DFT results

Calculations on anatase TiO2 (space group I41/amd) with PBEsol+U yield a lowest ω_opt(Γ) (< 0 if imaginary) of 174.2 1/cm, an average electronic part of the relative permittivity of 6.092, an orientationally averaged refractive index in the long-wavelength limit of 2.468 and an optical birefringence (extraordinary minus ordinary) of -0.071. In experiments on it, the electronic permittivity is 6.25 (anatase, single crystal, from square of refractive index), the refractive index is 2.6 (anatase, at 589 nm, natural mineral) and the size of the birefringence is 0.073 (anatase, at 589 nm).

Calculations on AgPd3Hf2 (space group P4mm) (+1% uniaxial strain along [001], other dimensions held) with r²SCAN yield a computed E_g of 0.00 eV.

Calculations on HF (space group Cmc21) (at 1 GPa) with HSE06+D3 yield a lowest ω_opt(Γ) (< 0 if imaginary) of 25.49 1/cm.

Calculations on ordered CdS0.2Te0.8 (space group Imm2) with optB86b-vdW (remark: doubtful: it includes the strain energy of another functional's geometry) yield a formation enthalpy of -0.42 eV atom⁻¹.